First-principles data

When an O atom (neighbours Ga at 1.84 Å (which has 4 O), Ga at 1.86 Å (4 O), In at 2.18 Å (5 O)) in amorphous InGaZnO4 (cooled at 270 K/ps) (defect-free, quenched sample 4, 1 eV broadening, energy scale calibrated to ZnO's measured peak) is calculated with LAK with a full core hole on r2SCAN geometries (remark: such values missed their lab check; a learned potential made the glass), the X-ray absorption onset E$_{onset}$ at the O K edge (0.25 Mb criterion) is 532.43 eV, the spectral centroid E$_c$ of the oxygen K-edge absorption in the range 528 to 548 eV is 538.44 eV, the position of the 1st of 2 absorption peaks at the O K edge is 533.9 eV and the energy of the 2nd of 2 peaks in the O K-edge XANES is 535.9 eV.